monoclinic vanadium dioxide fluoride (space group Cc, No. 9); r2SCAN+rVV10; net magnetization 0.0 μ_B/atom
hexagonal N6Re3Sc (space group P6322, No. 182), metal: Al; DFT (r2SCAN); onset voltage of reduction relative to aluminum 0.95 V; first-step Al uptake capacity 468 mAh/g